First-principles data

crystal, space group, case, theory, result
B2F2O7P2, No. 1, -, DFT-r2SCAN, V/N 11.1 A^3/atom
B2 AlIr, No. 221, spin-orbit: if heavy, "the bands' velocities (r2SCAN, with PBEsol's spin-orbit correction)", Drude plasma frequency calculated with r2SCAN 3.97 eV